DFT results

Compound	Space group	Functional	Density [g/cm³]	Energy above competing phases [meV/atom]	Cohesive energy [eV/atom]	States at Fermi level [per eV per atom]
La2YTe4	I-42d	r²SCAN+rVV10	6.71	52	5.02	0.80